Simulation summary

Formula & Symmetry & Method & Result & lab value \\
\hline
Sr10As4O3 & I4/mmm & r²SCAN+rVV10 & average net Bader charge per Sr atom 1.33 e; average net Bader charge per As atom -2.17 e; average net Bader charge per O atom -1.55 e & - \\
rubidium potassium manganese chloride (RbKMnCl6) & #149 & r²SCAN+U+rVV10 & effective mass of conduction electrons within the a–b plane 13 m0; c-axis electron effective mass 5.6 m0 & - \\
strontium indium tungsten oxide (Sr2InWO6) & #14 & DFT-HSE06 & calculated band gap E_g 1.56 eV & - \\
K-Hg compound KHg2 & #74 & DFT-r2SCAN & elastic shear modulus 6.0 GPa; E 15.9 GPa; Poisson's ratio σ 0.34; density 7.67 g cm⁻³; bulk modulus (K) 15.8 GPa; universal anisotropy 0.78 & density 7.95 g/cm³ (α, KHg2 type, orthorhombic) \\
CaNiGe2Si & I4mm & DFT-r2SCAN & interband part of Im ε(ω) at a photon energy of 3 eV 19; interband part of Im ε(ω) at a photon energy of 5 eV 9.6 & - \\
HgH4TeO6 & #33 & r²SCAN+rVV10 & occupation n_5d per Hg atom 9.8; centre of gravity of the occupied Hg 5d states with respect to the top of the valence band -4.54 eV; occupation n_1s per H atom 0.3; centre of gravity of the occupied H 1s states with respect to the top of the valence band -6.20 eV; occupation n_5s per Te atom 0.7; centre of gravity of the occupied Te 5s states with respect to the top of the valence band -10.14 eV & - \\
potassium indium chloride (K3InCl6) & #14 & r²SCAN+rVV10 & m_h at 10° to [001] 2.8 m0; m_h* (∥ b) 4.4 m0; hole effective mass m_h* at 10° from the (100) normal 5.6 m0 & - \\
yttrium scandium phosphide (Y3ScP4) & #65 & DFT-r2SCAN & elastic stiffness C44 52.7 GPa; elastic stiffness C55 88.2 GPa; elastic stiffness C66 52.7 GPa & - \\
C9H20ClO3PV & P-1 & r²SCAN+rVV10 & width of the fully spin-polarized energy window below the VBM 1.70 eV; opposite-spin conduction band edge above the CBM 0.23 eV & - \\
NH8LiP2O8 & #14 & r²SCAN+rVV10 & elastic stiffness C11 78.7 GPa; elastic stiffness C12 23.8 GPa; elastic stiffness C13 15.1 GPa; elastic stiffness C22 57.2 GPa; elastic stiffness C23 22.5 GPa; elastic stiffness C33 65.9 GPa & - \\
tin(II) metaphosphate (SnP2O6) & #20 & DFT-r2SCAN & electric field gradient V_zz at Sn -18.0 ×10²¹ V/m²; asymmetry parameter η of the Sn EFG tensor 0.20 & - \\
Hf4SiTe5 & C2/m & r²SCAN+rVV10 & nearest-neighbour Hf–Si distance 2.61 angstrom; nearest-neighbour Hf–Te distance 2.85 angstrom & - \\